fcc Cu (100)/ζ-Fe2N-type W$_{2}$C (111) by r2SCAN+rVV10 → work of separation 3.84 J/m², shortest distance across 2.11 Å, contact potential 0.221 eV
Pm-3m RuAl(100) on F-43m CdS(100), fit 2 by r2SCAN+rVV10 with HSE06 band edges (remark: this method failed a lab check: a barrier's change between two metals on one substrate) → electron barrier 0.572 eV, hole barrier 1.54 eV
Fm-3m Pt(100) on Fm-3m SrO(100) by r2SCAN+rVV10 → shortest distance across 2.07 Å, interface dipole 3.10 eV
orthorhombic Ru$_{5}$Si$_{3}$ (010)/zircon-type NbBO$_{4}$ (100) by r2SCAN+rVV10 → shortest distance across 1.67 Å, interface dipole -0.941 eV